Calculated properties

Within DD-PBE0 on HSE06 geometries, Co on Si's site in 4H-SiC (P63mc) (4H polytype, charge 0, spin 1/2, on the hexagonal site of Si, about Cs symmetry) (remark: may be spin-contaminated) is found to have a total spin population on the C atoms of -0.10 electrons, a total spin population on the Co atoms of 1.01 electrons and a total spin population on the Si atoms of 0.08 electrons.